Formula & Symmetry & Case & Functional & Remark & Result \\
\hline
trigonal Al$_{4}$TeSe$_{2}$S & P3m1, trigonal & ε$_{biaxial}$ = +0.75%, strain plane (0001) in the ordered-cell basis & PBE+D3(BJ) & - & lattice parameter a 3.799 angstrom; unit-cell edge length c 16.23 angstrom \\
orthorhombic Sc$_{2}$GaN$_{3}$ & Immm, orthorhombic & - & PBE & - & mean atomic volume 11.0 Å^3/atom \\
Heusler Ni2MnSn & Fm-3m & (110) surface, 8.4 Å film & PBEsol & - & surface energy 1.49 J/m² \\
ramsdellite manganese dioxide & - & (1 0 0) face, film 4.5 angstroms in thickness & LDA & not the ground state & max. atomic spin moment m$_{s}$ 2.283 μ_B \\
tetragonal HgGa$_{2}$Te$_{4}$ (mercury gallium telluride) & I$\bar{4}$2m, tetragonal & - & r2SCAN & - & G$_{VRH}$ 16.45 GPa; Young's modulus (Voigt–Reuss–Hill average) 42.18 GPa; second-order elastic constant C$_{11}$ 50.99 GPa; second-order elastic constant C$_{12}$ 35.48 GPa; second-order elastic constant C$_{13}$ 20.71 GPa; second-order elastic constant C$_{33}$ 41.45 GPa \\
trigonal TaVC & P3m1, trigonal & (11$\bar{2}$0) face, film 6.1 angstroms in thickness & PBE & - & surface energy 3.38 J/m² \\
trigonal Si$_{2}$CGe & P3m1, trigonal & neutral Ge on the Si site (site 5 of 6), cell size N$_{atoms}$ = 36 & GFN1-xTB (tight binding) & - & electronic density of states near the Fermi level (within about 0.4 eV) 0.146 states/eV per atom \\
rhombohedral ordered InTe$_{0.5}$Se$_{0.5}$ & R3m, rhombohedral & - & PBE+D3(BJ) & - & G$_{VRH}$ 14.31 GPa; Young's modulus (Voigt–Reuss–Hill average) 36.10 GPa; second-order elastic constant C$_{11}$ 56.65 GPa; second-order elastic constant C$_{12}$ 17.72 GPa; second-order elastic constant C$_{13}$ 13.01 GPa; second-order elastic constant C$_{33}$ 34.26 GPa \\